Calculated properties

compound  symmetry  functional  result
Eu1 Na3 Nb2 O12 Ti2  P1  r2SCAN shifted to the HSE06 gap  direct absorption onset at α = 1 μm⁻¹ 3.19 eV; theoretical E_onset − Eg 0.15 eV; direct absorption onset at α = 10 μm⁻¹ 5.85 eV; direct absorption coefficient at 589 nm 0.00 per μm; theoretical maximum power conversion efficiency of a 0.5 μm thick solar cell from direct absorption 3.0 %
Cl3 Rb1 Sr1  Pnma  r2SCAN+rVV10  pressure derivative of the band gap 165 meV/GPa; theoretical change in band gap per unit volumetric strain -3.62 eV; theoretical direct-gap volume deformation potential aV -3.62 eV; bulk modulus B 21.9 GPa